amorphous In-Ga mixed oxide with a molar In-to-Ga ratio of 1:5, Ga atom (bonded to 4 O; 3.65 Å from the defect) at an O vacancy holding two H (charge +2; as one H on metal and a hydroxyl; the missing O was bonded to 3 Ga; nearest metals Ga at 1.9 Å, Ga at 2.2 Å, Ga at 2.3 Å, In at 3.5 Å and Ga at 3.7 Å) | r²SCAN (remark: not checked against measurements; a learned potential made the glass; without the cell's charged background, about 0.2 eV higher per unit of positive charge; with the core hole its sign may differ) | initial-state Ga 1s core-level binding energy shift relative to the Ga average in the defect-free film 0.18 eV | initial-state ΔBE(Ga 1s) vs. the same atom without the defect 0.13 eV